According to the learned potential PET-MAD, at its own relaxed structure and not DFT's, LaO2 (C2/m) has a MLIP-relaxed volume of 16.13 Å³/atom, a MLIP formation energy (MLIP-relaxed structures) of -3.048 eV/atom and an energy relative to competing phases from a machine-learning potential at its own optimized geometries of 116 meV atom⁻¹.
At the r²SCAN+rVV10 level, B8 MgTe (10-11) (remark: perhaps lowered by a distortion) shows a surface energy σ of 0.07 J/m².
At the r²SCAN+U level, Al2Ni2O5 (P-1) shows an average volume per atom of 9.4 Å³/atom.
According to r2SCAN meta-GGA, CuNiV2 (P4_2/mmc) has an average volume per atom of 12.0 Å³/atom.